DFT results

formula, space group, method, result
rhombohedral CdSiN2, R3m, r2SCAN, volumetric mass density 5.730 g cm⁻³; mean nearest-neighbour distance 1.830 Å; a 3.134 Å; c 17.22 Å; ⟨d⟩ from the Cd site to its 4 NNs 2.195 Å
trigonal AlGaInP3, P3m1, PBE, reciprocal of the direction-averaged inverse hole effective mass 0.239 m_0; VRH shear modulus G 41.20 GPa; Hill Young's modulus E_H 103.7 GPa; elastic stiffness constant C11 132.8 GPa; elastic stiffness constant C12 43.58 GPa